{"compound": "ordered W0.75Mo0.25C", "space_group": "#187", "system": "neutral missing Mo atom (v_Mo), 32-site supercell", "method": "LDA", "density of states within about 0.4 eV of the Fermi energy [states/eV per atom]": 0.240}
{"compound": "FePdNi6", "space_group": "P-6m2", "system": "Pt substituting for Ni (site 1 of 2), 1 in 18", "method": "r²SCAN", "density of states within about 0.4 eV of the Fermi energy [states/eV per atom]": 1.012, "degree of spin polarisation around EF [%]": -70.22, "total spin magnetic moment of the cell [μ_B]": 23.25, "largest local magnetic moment (spin contribution) [μ_B]": 3.267}
{"compound": "La5ZrZn6Sn6", "space_group": "#143", "system": "widely separated impurity pair", "method": "HSE06", "density of states within about 0.4 eV of the Fermi energy [states/eV per atom]": 0.288}
{"compound": "Rh2InSi", "space_group": "#123", "system": "neutral Si antisite on the In site (Si_In), 32-site supercell", "method": "OFR2", "density of states within about 0.4 eV of the Fermi energy [states/eV per atom]": 0.359}
{"compound": "Co6HfZr2Si6", "space_group": "#139", "method": "OFR2", "density of states within about 0.4 eV of the Fermi energy [states/eV per atom]": 0.530}
{"compound": "Hf3TiC2N2", "space_group": "P4/mmm", "system": "neutral C vacancy (next to 6 Hf), 32-atom cell", "method": "PBEsol", "density of states within about 0.4 eV of the Fermi energy [states/eV per atom]": 0.322}
{"compound": "Zr6GaBi2", "space_group": "#189", "method": "PBEsol", "density of states within about 0.4 eV of the Fermi energy [states/eV per atom]": 0.496}
{"compound": "IrGa2", "space_group": "#189", "system": "Ga-site Sn (Sn_Ga) (12-fold site), 1/18 substitution", "method": "BEEF-vdW", "density of states within about 0.4 eV of the Fermi energy [states/eV per atom]": 0.312}
{"compound": "Zr5N2", "space_group": "P-1", "system": "neutral N vacancy, 28-atom cell", "method": "HSE06", "density of states within about 0.4 eV of the Fermi energy [states/eV per atom]": 0.508}
{"compound": "CuCo3Ni2S8", "space_group": "R3m", "method": "r²SCAN", "density of states within about 0.4 eV of the Fermi energy [states/eV per atom]": 0.450}
{"compound": "Ta8CaPd7", "space_group": "Amm2", "system": "far pair", "method": "r²SCAN+D3(BJ)-ATM+SOC", "remark": "doubtful: the average over energy may be far from the value at the Fermi level itself, and can even change the other way", "density of states within about 0.4 eV of the Fermi energy [states/eV per atom]": 0.745}
{"compound": "Sc4PAsBi2", "space_group": "P2/m", "system": "neutral Bi-on-P antisite, 32-atom cell", "method": "LDA", "density of states within about 0.4 eV of the Fermi energy [states/eV per atom]": 0.321}
{"compound": "ω-tungsten diboride", "system": "W-site Ta (Ta_W), 1/16 substitution", "method": "HISS", "density of states within about 0.4 eV of the Fermi energy [states/eV per atom]": 0.206}
{"compound": "Ti3PtSi4", "space_group": "Pm", "system": "Ta substituting for Ti (site 3 of 3), 1 in 12", "method": "HSE06", "density of states within about 0.4 eV of the Fermi energy [states/eV per atom]": 0.407}
{"compound": "K4W2OCl10", "space_group": "#69", "system": "Cl-site Br (Br_Cl) (3-fold site), 1/20 substitution", "method": "optB88-vdW", "density of states within about 0.4 eV of the Fermi energy [states/eV per atom]": 0.618}
{"compound": "D03 Cu3Al", "system": "Bi substituting for Al, 1 in 8", "method": "r²SCAN+SOC", "density of states within about 0.4 eV of the Fermi energy [states/eV per atom]": 0.269}